Calculations on an O atom (bonded to 1 Ga and 3 Zn; 3.87 Å from the defect) at an O vacancy (charge +2; the missing O was bonded to 2 Ga and 2 Zn; nearest metals Zn at 2.1 Å, Ga at 2.3 Å, Ga at 2.4 Å, Zn at 2.4 Å and Ga at 2.9 Å) in amorphous InGaZnO4 of low density (5.53 g/cm³) with LAK on r²SCAN geometries (remark: such values missed their lab check; a learned potential made the glass) yield a ¹⁷O quadrupole coupling constant (C_Q) of 1.43 MHz.

Calculations on an O atom (bonded to 2 In, 1 Ga and 1 Zn; 2.88 Å from the defect) at interstitial H (charge -1; as H on metal; nearest metals Zn at 1.7 Å, In at 1.9 Å, Zn at 2.5 Å, In at 2.9 Å and Zn at 3.2 Å) in amorphous In-Ga-Zn oxide (In:Ga:Zn = 1:1:4) with HSE06 on r²SCAN geometries (remark: such values missed their lab check; a learned potential made the glass; usually not the lowest form at this charge) yield a ¹⁷O quadrupole coupling constant (C_Q) of -2.71 MHz.